First-principles data

r2SCAN gives ZrV$_{6}$Sn$_{4}$ (R-3m, rhombohedral) a plasma frequency of 2.16 eV, a root-mean-square Fermi velocity of 2.67 ×10⁵ m/s, a ρ·λ of 30.2 ×10⁻¹⁶ Ω m², a minimum plasma frequency of 1.52 eV, a maximum Drude plasma frequency of 2.42 eV and a ρλ along the most favorable axis of 24.7 ×10⁻¹⁶ Ω m².

r²SCAN+rVV10 predicts that Ca$_{3}$Sc$_{2}$Bi$_{4}$ (C2/m, monoclinic) has a plasma frequency of 0.78 eV, a root-mean-square Fermi velocity of 2.40 ×10⁵ m/s, a ρ·λ of 254 ×10⁻¹⁶ Ω m², a minimum plasma frequency of 0.62 eV, a maximum Drude plasma frequency of 0.96 eV and a ρλ along the most favorable axis of 178 ×10⁻¹⁶ Ω m².

r2SCAN predicts that PdPtGe$_{2}$ (P2$_{1}$/m, monoclinic) has a plasma frequency of 4.74 eV, a root-mean-square Fermi velocity of 7.35 ×10⁵ m/s, a ρ·λ of 17.0 ×10⁻¹⁶ Ω m², a minimum plasma frequency of 4.15 eV, a maximum Drude plasma frequency of 5.16 eV and a ρλ along the most favorable axis of 14.6 ×10⁻¹⁶ Ω m².

r2SCAN gives ScGa$_{3}$Al$_{2}$ (Cmmm, orthorhombic) a plasma frequency of 5.51 eV, a root-mean-square Fermi velocity of 8.15 ×10⁵ m/s, a ρ·λ of 14.3 ×10⁻¹⁶ Ω m², a minimum plasma frequency of 5.06 eV, a maximum Drude plasma frequency of 6.04 eV and a ρλ along the most favorable axis of 12.7 ×10⁻¹⁶ Ω m².

r2SCAN gives Zr$_{7}$Ta (Fm-3m, cubic) a plasma frequency of 6.24 eV, a root-mean-square Fermi velocity of 5.02 ×10⁵ m/s and a ρ·λ of 6.48 ×10⁻¹⁶ Ω m².

r2SCAN gives ScNiAs (Pnma, orthorhombic) a plasma frequency of 0.73 eV, a root-mean-square Fermi velocity of 2.90 ×10⁵ m/s, a ρ·λ of 295 ×10⁻¹⁶ Ω m², a minimum plasma frequency of 0.49 eV, a maximum Drude plasma frequency of 0.97 eV and a ρλ along the most favorable axis of 180 ×10⁻¹⁶ Ω m².

r²SCAN+rVV10 gives Sc$_{3}$In$_{3}$ZrSe$_{8}$ (R-3m, rhombohedral) a plasma frequency of 0.30 eV, a root-mean-square Fermi velocity of 2.29 ×10⁵ m/s, a minimum plasma frequency of 0.26 eV and a maximum Drude plasma frequency of 0.38 eV.

r2SCAN gives Ca$_{2}$Rh$_{3}$Si$_{5}$ (C2/c, monoclinic) a plasma frequency of 1.98 eV, a root-mean-square Fermi velocity of 2.98 ×10⁵ m/s, a ρ·λ of 42.6 ×10⁻¹⁶ Ω m², a minimum plasma frequency of 1.74 eV, a maximum Drude plasma frequency of 2.39 eV and a ρλ along the most favorable axis of 31.7 ×10⁻¹⁶ Ω m².

r2SCAN predicts that Pd$_{8}$AgBi$_{2}$ (Immm, orthorhombic) has a plasma frequency of 4.40 eV, a root-mean-square Fermi velocity of 5.82 ×10⁵ m/s, a ρ·λ of 15.5 ×10⁻¹⁶ Ω m², a minimum plasma frequency of 4.06 eV, a maximum Drude plasma frequency of 4.99 eV and a ρλ along the most favorable axis of 12.4 ×10⁻¹⁶ Ω m².

r2SCAN predicts that Fr$_{5}$IrO$_{6}$ (C2/m, monoclinic) has a plasma frequency of 0.87 eV, a root-mean-square Fermi velocity of 1.21 ×10⁵ m/s, a ρ·λ of 88.4 ×10⁻¹⁶ Ω m², a minimum plasma frequency of 0.39 eV, a maximum Drude plasma frequency of 1.28 eV and a ρλ along the most favorable axis of 46.0 ×10⁻¹⁶ Ω m².

r2SCAN gives V$_{5}$Sn (Cmmm, orthorhombic) a plasma frequency of 2.61 eV, a root-mean-square Fermi velocity of 2.00 ×10⁵ m/s, a ρ·λ of 16.5 ×10⁻¹⁶ Ω m², a minimum plasma frequency of 2.17 eV, a maximum Drude plasma frequency of 3.13 eV and a ρλ along the most favorable axis of 11.9 ×10⁻¹⁶ Ω m².

r2SCAN gives LaYMg$_{6}$ (P-6m2, hexagonal) a plasma frequency of 2.50 eV, a root-mean-square Fermi velocity of 2.63 ×10⁵ m/s, a ρ·λ of 22.9 ×10⁻¹⁶ Ω m², a minimum plasma frequency of 2.46 eV, a maximum Drude plasma frequency of 2.52 eV and a ρλ along the most favorable axis of 22.6 ×10⁻¹⁶ Ω m².

r2SCAN gives TiAlGe (Cmcm, orthorhombic) a plasma frequency of 4.33 eV, a root-mean-square Fermi velocity of 5.41 ×10⁵ m/s, a ρ·λ of 15.3 ×10⁻¹⁶ Ω m², a minimum plasma frequency of 3.51 eV, a maximum Drude plasma frequency of 5.19 eV and a ρλ along the most favorable axis of 10.5 ×10⁻¹⁶ Ω m².

r2SCAN predicts that niobium arsenide (Cmcm, orthorhombic) has a plasma frequency of 3.26 eV, a root-mean-square Fermi velocity of 4.13 ×10⁵ m/s, a ρ·λ of 20.4 ×10⁻¹⁶ Ω m², a minimum plasma frequency of 3.00 eV, a maximum Drude plasma frequency of 3.48 eV and a ρλ along the most favorable axis of 20.0 ×10⁻¹⁶ Ω m².

r2SCAN predicts that Ta3WRu2 (Imma) has a plasma frequency of 3.42 eV, a root-mean-square Fermi velocity of 3.50 ×10⁵ m/s, a ρ·λ of 17.2 ×10⁻¹⁶ Ω m², a minimum plasma frequency of 2.85 eV, a maximum Drude plasma frequency of 3.92 eV and a ρλ along the most favorable axis of 12.5 ×10⁻¹⁶ Ω m².

r2SCAN predicts that Y$_{5}$PdS$_{4}$ (C2/m, monoclinic) has a plasma frequency of 2.78 eV, a root-mean-square Fermi velocity of 3.84 ×10⁵ m/s, a ρ·λ of 27.1 ×10⁻¹⁶ Ω m², a minimum plasma frequency of 1.93 eV, a maximum Drude plasma frequency of 3.18 eV and a ρλ along the most favorable axis of 20.9 ×10⁻¹⁶ Ω m².